| Formula | System | Method | Remark | IR intensity per cell with the field normal to the surface [km/mol] |
|---|---|---|---|---|
| clean p(2×2)-reconstructed Si(100) surface with asymmetric dimers | band of the Si-Cl stretch of Cl bonded to Si (mixed with the motion of the slab's own bonds; one mode per cell) at the reacting site after the step HfCl4 → HfCl3* + Cl*, slab model with a cell area of 1.2 nm² | r²SCAN+rVV10 | not checked against measurements; this method's intensities are noisy on Si and Ge, and weak ones by twofold or more; the product may have lower forms | 17 |